DFT results

DFT (r2SCAN) predicts that CuYLa (I4mm, tetragonal) has a CIELAB lightness of 80, a CIE 1976 a* coordinate of 2, a b* value of 3 and a CIELAB chroma of 3.